Computed values

With HSE06-D3(BJ)//r²SCAN+rVV10 with a CCSD(T) cluster correction, we obtain for the etch step (*O)2SiF2 + CHF3(g) → (*O)SiF3 + *OCHF2 (CHF3 breaking the Si-O back bond; once the site has reacted with 1 HF) on amorphous SiO2 surface with a coverage of 4.1 OH/nm² (1.45 nm² slab cell, reaction at the Si with starting bonds of 1.57 and 1.58 Å to F and 1.60 and 1.61 Å to O, of which the 1.61 Å one is cleaved) (remark: not checked against measurements; one patch of a glass that a learned potential made; one site of one small amorphous model; the surface is metastable, as it has a lower form) an adsorption energy E_ads before reaction (negative = exothermic) of -0.33 eV and a product energy minus the sum of the isolated reactant energies of -0.33 eV.

With ωB97M-V//r²SCAN+rVV10, we obtain for the etch step (*Ge)(*Si)(*SiH)SiF + HF(g) → (*Ge)(*SiH)SiF2 + *SiH (HF breaking the Si-Si back bond; Ge in place of one of the site's Si neighbours) on H-terminated Si(100)-(2×1), one H per dimer atom (surface unit cell of 1.18 nm²) (remark: not checked against measurements) an E_ads before reaction (negative = bound) of -0.37 eV and a reaction energy with the separated reactants as the zero of energy of -0.92 eV.